- Ru in P6₃/mmc, ledge along [-12-10] on the (10-10)-oriented surface, vicinal surface: (30-31), unreconstructed, step height: one layer, terrace width: 12.7 Å, terrace termination: short d12, edge termination: lowest PBEsol energy, min. CN: 8 (Ru): RPBE on rescaled PBEsol geometries (remark: such dipoles came out smaller than the few measured ones) step dipole moment per repeat unit (positive when it reduces the work function) -0.029 D
- Ti in P6₃/mmc, close-packed ledges of alternating A and B character on the (0001) surface plane, unreconstructed monatomic steps, vicinal (01-16) surface, terrace width 7.5 Å, averaged over the two alternating steps: r²SCAN+rVV10 on rescaled PBEsol geometries (remark: run without spin, though a magnetic state lies lower; such dipoles came out smaller than the few measured ones) step dipole moment per repeat unit (positive when it reduces the work function) 0.390 D
- Cu in Fm-3m, ledge along [1-10] on the (110)-oriented surface, unreconstructed, monatomic step, from vicinal (7 7 -1), terrace width 12.5 Å: LDA on rescaled PBEsol geometries (remark: rough, as it depends on the slab's thickness; such dipoles came out smaller than the few measured ones) step dipole moment per repeat unit (positive when it reduces the work function) -0.026 D
- Rh in Fm-3m, ledge along [010] on the (100)-oriented surface, unreconstructed, monatomic step, from vicinal (501), terrace width 9.4 Å: RPBE on rescaled PBEsol geometries (remark: such dipoles came out smaller than the few measured ones) step dipole moment per repeat unit (positive when it reduces the work function) 0.215 D
- NiAl in Pm-3m, step along [011] on the Al-ended (100) surface, unreconstructed, one layer high, from the vicinal (3 -1 1) surface with terraces 6.1 Å wide, third lowest-energy edge termination in PBEsol at midway chemical potentials, whose least coordinated atom is Al with 4 neighbours, with 1 more Al atom per period than the crystal and its terraces would have: RPBE on rescaled PBEsol geometries (remark: such dipoles came out smaller than the few measured ones) step dipole moment per repeat unit (positive when it reduces the work function) -0.312 D
- NiSi2, B step (close-packed, with a triangular microfacet) on the (111) surface, fluorite structure, unreconstructed, terrace ending in a whole Si-Ni-Si layer, one layer high, from the vicinal (331) surface with terraces 7.7 Å wide, lowest-energy edge termination in PBEsol at midway chemical potentials, whose least coordinated atom is Ni with 6 neighbours, stoichiometric: LDA on rescaled PBEsol geometries (remark: such dipoles came out smaller than the few measured ones) step dipole moment per repeat unit (positive when it reduces the work function) -0.154 D
- Ir in Fm-3m, step along [010] on the (100) surface, unreconstructed, one layer high, from the vicinal (401) surface with terraces 7.7 Å wide: r²SCAN+rVV10 on rescaled PBEsol geometries (remark: such dipoles came out smaller than the few measured ones) step dipole moment per repeat unit (positive when it reduces the work function) 0.295 D
- Co in P6₃/mmc, loosely packed step along the [1-100] direction on the (0001) facet, unreconstructed monatomic steps, vicinal (1 1 -2 10) surface, terrace width 6.1 Å, averaged over the two alternating steps: r²SCAN+rVV10 on rescaled PBEsol geometries (remark: such dipoles came out smaller than the few measured ones) step dipole moment per repeat unit (positive when it reduces the work function) 0.380 D
- WSi2, step along [1-11] on the (110) surface, C11b structure, unreconstructed, one layer high, from the vicinal (3 2 -1) surface with terraces 9.8 Å wide, lowest-energy edge termination in PBEsol at midway chemical potentials, whose least coordinated atom is Si with 5 neighbours, stoichiometric: DFT (PBEsol) (remark: such dipoles came out smaller than the few measured ones) step dipole moment per repeat unit (positive when it reduces the work function) -0.171 D
- Ag in Fm-3m, A step (close-packed, with a square microfacet) on the (111) surface, unreconstructed, one layer high, from the vicinal (557) surface with terraces 14.1 Å wide: DFT (PBEsol) (remark: such dipoles came out smaller than the few measured ones) step dipole moment per repeat unit (positive when it reduces the work function) 0.100 D
- W in Im-3m, step along [001] on the (110) surface, unreconstructed, one layer high, from the vicinal (320) surface with terraces 11.2 Å wide: r²SCAN+rVV10 on rescaled PBEsol geometries (remark: such dipoles came out smaller than the few measured ones) step dipole moment per repeat unit (positive when it reduces the work function) 0.331 D
- Ta in Im-3m, ledge along [001] on the (110)-oriented surface, unreconstructed, monatomic step, from vicinal (320), terrace width 11.6 Å: r²SCAN+rVV10 on rescaled PBEsol geometries (remark: such dipoles came out smaller than the few measured ones) step dipole moment per repeat unit (positive when it reduces the work function) 0.504 D
- CoSi₂, type-B ledge (close-packed, with a triangular microfacet as its riser) on the (111)-oriented surface, fluorite structure, unreconstructed, terraces terminated by a complete Si-Co-Si trilayer, single-layer step, from vicinal (221) with terrace width 10.8 Å, third most stable edge termination in PBEsol at mid-range chemical potentials, lowest-coordinated atom 4-fold Co, Si deficit of 1 per period relative to bulk plus terraces: r²SCAN+rVV10 on rescaled PBEsol geometries (remark: run without spin, though a magnetic state lies lower; such dipoles came out smaller than the few measured ones) step dipole moment per repeat unit (positive when it reduces the work function) 0.583 D
- TiN in Fm-3m, A step (close-packed, with a square microfacet) on the N-ended (111) surface, unreconstructed, one layer high, from the vicinal (113) surface with terraces 4.3 Å wide, lowest-energy edge termination in PBEsol at midway chemical potentials, whose least coordinated atom is N with 3 neighbours, with 0.33 fewer N atoms per period than the crystal and its terraces would have: DFT (PBEsol) (remark: such dipoles came out smaller than the few measured ones) step dipole moment per repeat unit (positive when it reduces the work function) 0.980 D
- Al in Fm-3m, loosely packed step along the [11-2] direction on the (111) facet, unreconstructed, monatomic step, from vicinal (465), terrace width 14.2 Å: DFT (PBEsol) (remark: such dipoles came out smaller than the few measured ones) step dipole moment per repeat unit (positive when it reduces the work function) -0.102 D
- Mo in Im-3m, ledge along [001] on the (110)-oriented surface, unreconstructed, monatomic step, from vicinal (310), terrace width 4.4 Å: LDA on rescaled PBEsol geometries (remark: such dipoles came out smaller than the few measured ones) step dipole moment per repeat unit (positive when it reduces the work function) 0.277 D
- AlRu in Pm-3m, surface step running in the [010] direction on the (100) facet with aluminum termination, one-layer step without reconstruction, taken from a (401) vicinal with 11.9 Å terraces, most stable PBEsol edge at the centre of the chemical potential window, lowest coordination at Al (CN 6), 0.5 more Al per period along the step than bulk and terraces account for: RPBE on rescaled PBEsol geometries (remark: such dipoles came out smaller than the few measured ones) step dipole moment per repeat unit (positive when it reduces the work function) -0.473 D
- MoSi₂, ledge along [3-31] on the (110)-oriented surface, C11b structure, unreconstructed, one layer high, from the vicinal (5 4 -3) surface with terraces 10.2 Å wide: DFT (PBEsol) (remark: such dipoles came out smaller than the few measured ones) step dipole moment per repeat unit (positive when it reduces the work function) 0.082 D
- Pb in Fm-3m, type-B ledge (close-packed, with a triangular microfacet as its riser) on the (111)-oriented surface, unreconstructed, monatomic step, from vicinal (332), terrace width 16.1 Å: DFT (PBEsol) (remark: rough, as it depends on the slab's thickness; such dipoles came out smaller than the few measured ones) step dipole moment per repeat unit (positive when it reduces the work function) 0.005 D